Relaxed structures from a DFT study of the reaction SiH3CH3* → CH3* + SiH3* on Si-terminated Mo3Si(110) precovered with 8.9 Cl per nm²

They can include metastable forms and reference structures, such as a clean host or a free molecule. Learned potentials proposed many of the starting structures, and made any amorphous part.

A slab (Cl12Mo48Si24), relaxed in rev-vdW-DF2 with the first 32 atoms held:
84
Lattice="11.9807 0 0 -3.9936 11.2955 0 0 0 25" pbc="T T F"
Si 5.99 0 6
Si 9.984 1.412 6
Si 1.997 2.824 6
Si 5.99 4.236 6
Si -1.997 5.648 6
Si 1.997 7.06 6
Si 5.99 8.472 6
Si -1.997 9.884 6
Mo 0.499 0.706 6.865
Mo 3.494 0.706 6.865
Mo -0.499 3.53 6.865
Mo 8.486 3.53 6.865
Mo 4.493 6.354 6.865
Mo 7.488 6.354 6.865
Mo 0.499 9.178 6.865
Mo 3.494 9.178 6.865
Mo 7.987 0.706 7.729
Mo 5.99 2.118 7.729
Mo 3.994 3.53 7.729
Mo 1.997 4.942 7.729
Mo 0 6.354 7.729
Mo -1.997 7.766 7.729
Mo 7.987 9.178 7.729
Mo 5.99 10.589 7.729
Mo 1.498 2.118 8.594
Mo 10.483 2.118 8.594
Mo 6.489 4.942 8.594
Mo 9.485 4.942 8.594
Mo 2.496 7.766 8.594
Mo 5.491 7.766 8.594
Mo -1.498 10.589 8.594
Mo 1.498 10.589 8.594
Si 11.963 0.002 9.413
Si 7.998 2.816 9.421
Si 0.03 4.208 9.415
Si 3.968 5.623 9.419
Si 7.978 7.083 9.438
Si -0.011 8.453 9.427
Si 4.013 9.894 9.416
Si 3.989 1.423 9.473
Mo 6.543 0.794 10.333
Mo 1.447 6.258 10.326
Mo -1.474 6.407 10.309
Mo -2.531 9.123 10.324
Mo 9.429 0.607 10.399
Mo 5.436 3.463 10.354
Mo 6.54 9.283 10.37
Mo 2.582 3.577 10.462
Mo 1.987 0.664 11.123
Mo -0.028 2.083 11.102
Mo 9.967 3.55 11.099
Mo 7.993 4.937 11.105
Mo 5.988 6.318 11.075
Mo 3.999 7.752 11.114
Mo 2 9.154 11.064
Mo -0.027 10.576 11.114
Mo 0.266 4.788 12.009
Mo 8.468 7.66 12.035
Mo -0.467 7.843 12.02
Mo 7.525 2.274 12.073
Mo 4.52 2.021 12.173
Mo 3.684 5.203 12.175
Mo 4.344 10.308 12.178
Mo 7.683 10.837 12.17
Si 1.989 7.09 12.643
Si 5.997 8.388 12.648
Si 1.971 11.148 12.586
Si 9.998 1.513 12.724
Si 1.789 2.821 12.744
Si 6.074 4.353 12.813
Si -1.928 9.83 12.841
Si -2.014 5.717 12.86
Cl 6.125 1.36 14.184
Cl 3.045 2.026 14.309
Cl 0.582 3.983 14.34
Cl 0.972 7.652 14.422
Cl 7.103 7.791 14.372
Cl 3.536 5.382 14.517
Cl 4.299 10.2 14.537
Cl 7.609 10.992 14.492
Cl 9.492 2.112 14.662
Cl 6.573 4.42 14.853
Cl 9.781 5.605 14.949
Cl -1.385 9.986 14.876
